DFT results

Within DFT-PBEsol, rock-salt TbTe (-1% (110) biaxial strain) (remark: doubtful: the cells may be in different spin or electronic states, so their differences needn't come from the stated change) is found to have a DOS within ~0.2 eV of E_F of 3.692 states/eV per atom, a mean Fermi velocity ⟨v_F⟩ of 0.875 10⁵ m/s, a spin polarisation near the Fermi level of -89.61 %, a largest local magnetic moment (spin contribution) of 5.515 μB and an energy relative to the unstrained structure of -12.04 meV atom⁻¹.